Computed values

Crystal & Symmetry & Case & Theory & Remark & Principal ¹³C hyperfine coupling constant of smallest magnitude [MHz] & ¹³C hyperfine tensor eigenvalue with the second-largest absolute value [MHz] & ¹³C hyperfine tensor eigenvalue with the largest absolute value [MHz] & Core-polarization correction to the ¹³C Fermi-contact hyperfine coupling [MHz] \\
\hline
4H-SiC & P63mc & B on C's site next to Si on C's site, 4H polytype, charge 0, spin 1/2, on the quasi-cubic site of C and the quasi-cubic site of C, about C1 symmetry, nucleus: C with 4 Si at 1.88 to 1.90 Å, 6.15 Å from the atom with the most spin & HSE06 & - & 9.93 & 10.0 & 22.2 & -4.23 \\
C & Fd-3m & Au on C's site, charge +1, spin 1, about C3v symmetry, nucleus: C with 4 C at 1.49 to 1.57 Å, 2.6 Å from the atom with the most spin, mean of 6 alike & HSE06 & - & -4.22 & -5.97 & -7.28 & 0.38 \\
polar orthorhombic hafnium oxide & Pca2$_{1}$, No. 29 & C substituting for O paired with C substituting for O (CO–CO), charge -1, spin 1/2, on the O site with 4 Hf at a mean 2.18 Å and the O site with 4 Hf at a mean 2.18 Å, about C1 symmetry, nucleus: C with 1 C at 1.48 Å and 4 Hf at 2.18 to 2.52 Å, part of the defect and with the most spin & HSE06 & the electron may be partly the host's own & -10.3 & -10.5 & 101 & -42.2 \\
monoclinic zirconia & P2$_{1}$/c, No. 14 & Ge substituting for Zr paired with C substituting for O (GeZr–CO), charge +1, spin 1/2, on the O site with 4 Zr at a mean 2.21 Å, about C1 symmetry, nucleus: C with 1 O at 1.41 Å, 1 Ge at 1.90 Å and 2 Zr at 2.33 to 2.72 Å, part of the defect and with the most spin & HSE06 & this charge is never the stable one & 30.7 & 35.9 & 237 & -78.8 \\